titanium nitride (TiN) (Fm-3m), freestanding 4.02 nm (100) film, thickness 19 ML, temperature 300 K, current direction [011], resolved by atomic-sphere weights | r²SCAN | surface-state fraction GSS/G of the ballistic conductance (states over 75% localised within 5 Å of the surface): 1 %
W (Im-3m), free-standing 3.01 nm thick (100) film, 19 atomic layers, 300 K, current along [001], by projection on atomic spheres | r²SCAN | surface-state fraction GSS/G of the ballistic conductance (states over 75% localised within 5 Å of the surface): 28 %
copper dialuminide (CuAl2) (I4/mcm), freestanding 2.9 nm (100) film, [001] transport at 300 K, 29-atomic-layer slab with two Al-terminated surfaces, each cleaved 1.09 Å above the underlying Al layer, from projections onto atom-centered spheres | r²SCAN | surface-state fraction GSS/G of the ballistic conductance (states over 75% localised within 5 Å of the surface): 1 %